DFT results

Within r²SCAN, Sc3MgC4 (Immm, #71) is found to have a V/N of 12.1 Å3/atom.
Within AMSET without the carriers' screening of phonons (r²SCAN's bands fitted to HSE06's, with spin-orbit coupling), Mg2CdTe3 (Cc) is found to have a μp at 600 K from AMSET of 11 cm² V⁻¹ s⁻¹, a (S²σ)_max for hole doping (AMSET, T = 600 K) of 8.8 μW/(cm K²), a Seebeck coefficient calculated with AMSET at 600 K and a hole concentration of 10¹⁹ cm⁻³ of 421 μV/K, a ZT_max (p-type, T = 600 K, κph assumed) of 0.40, a hole mobility μh at 600 K along the second-highest-mobility axis (AMSET) of 11 cm² V⁻¹ s⁻¹ and an inverse hole lifetime due to polar phonons in the impurity-free crystal at 600 K of 172.6 per ps.
Within r²SCAN+U, MnSn2O6(010) surface (Pbcn, #60) is found to have a γ_surf of 1.67 J/m².
Mn4FeAl5 (C2/m, #12) was studied in r²SCAN, where its V/N equals 13.7 Å3/atom.
Cu3ZnV4O14 (P1, #1) (element: Cu) was studied in PBEsol+U+V (U and V by linear response), where its largest magnetic moment on any atom calculated with PBEsol+U+V equals 0.75 Bohr magnetons.
Within r²SCAN, Ca4Ti3SnSi4O20 (P-1, #2) is found to have a lattice thermal conductivity along the a axis at room temperature from the Boltzmann transport equation with r2SCAN of 2.36 W m-1 K-1, a lattice thermal conductivity along the b axis at room temperature (BTE, r2SCAN) of 2.60 W m-1 K-1, a c-axis κ_lat at room temperature from first-principles Boltzmann transport (r²SCAN) of 2.24 W m-1 K-1, a phonon mean free path at 50% cumulative lattice thermal conductivity at room temperature (BTE, r2SCAN) of 4.0 nm, a r2SCAN-BTE orientationally averaged lattice thermal conductivity at room temperature in the isotopically pure limit of 2.36 W m-1 K-1 and a proportion of heat-carrying phonon scattering due to four-phonon interactions in an r2SCAN BTE calculation at room temperature of 14.7 %.
Within r²SCAN, Y3TaO7 (C2221, #20) is found to have a largest squared coupling factor of the longitudinal thickness mode of 0.0 %, a d33,max of 0.8 pC/N, a piezoelectric coefficient e33 along the direction of its maximum of 0.14 C/m2, a max. clamped-film piezoelectric constant e31,f of 0.27 C/m2, a highest longitudinal piezoelectric g constant of 4.2 mV m/N and a largest ratio of the squared effective piezoelectric coefficient e31,f to the absolute permittivity of 0.4 GPa.
Within r²SCAN+U, Li4CoMn3(PO4)4 (Pm) is found to have a V/N of 10.6 Å3/atom.
In4SbTe3 (Pm-3m, #221) was studied in r²SCAN+rVV10, where its bulk modulus B equals 53 GPa.
Within r²SCAN, Fe8Ni (I4/mmm) is found to have a D_calc of 8.02 g/cc, an energy above the lowest-energy combination of other phases of -3 meV atom⁻¹, an energy of cohesion of 4.71 eV per atom and a density of states at the Fermi level of 0.41 per eV per atom.
CuHg2AlS4 (I-4, #82) was studied in r²SCAN+rVV10, where its ΔHf equals -0.59 eV per atom.
Within G₀W₀@r²SCAN (with r²SCAN's spin-orbit coupling added), YBO3 (R-3c) is found to have a calculated direct bandgap Eg,dir (G0W0 with SOC) of 8.36 eV and a calculated difference between the direct and fundamental band gaps (G0W0+SOC) of 0.32 eV.